Computed values

Task: estimate the vdW-DF2 result for Au2HgSiS2Se2 [C2].
Answer: theoretical E_gap 1.36 eV